Simulation summary

crystal  case  method  remark  ⁹¹Zr Fermi contact term A$_{iso}$ [MHz]
baddeleyite (zirconia)  complex formed by a vacancy on the O sublattice and Y replacing Zr, charge 0, spin 1/2, on the O site with 3 Zr at a mean 2.09 Å, about C1 symmetry, nucleus: Zr with 6 O at 2.05 to 2.27 Å, 3.49 Å from the atom with the most spin  hybrid DFT (HSE06)  hardly checked against measurements for such a metal; much of the isotropic part may be the PAW potential's error; the isotropic part is numerically unsure by about 3 MHz; the orbital term is left out, and may be large; the isotropic part lacks core polarization  -37.3